{"formula": "CuAl2", "sg": "I4/mcm", "case": "free-standing 3.11 nm thick (110) film, 29 atomic layers, both faces Al-terminated and cut 1.35 Å above the next Al layer, with 4.9 F atoms/nm² adsorbed in an ordered layer on the top face", "xc": "RPBE on rescaled r²SCAN geometries", "remark": "not checked against measurements", "surface binding energy per adsorbed F atom with respect to ½ F2 (negative if favourable, not ZPE-corrected) [eV]": -4.35}